Simulation summary

crystal  space group  functional  result
RbFeTe₂  C2/c, No. 15  r2SCAN+rVV10  electron effective mass along a direction 3° from [100] 2.1 m₀; me*[010] 2.9 m₀; effective electron mass at 3° to the ab-plane normal 3.6 m₀
HgCdGeSe4  I-4  HSE06 hybrid DFT  calculated bandgap 1.6 eV
Na₃La₂YSe₆  C2/m, No. 12  r2SCAN+rVV10  distance to the convex hull 8 meV atom⁻¹; cohesive energy per atom 4.70 eV per atom; ρ_calc 4.64 g/cm³
Na3Ca3OsO8  R-3m  r2SCAN meta-GGA  calculated bandgap 0.1 eV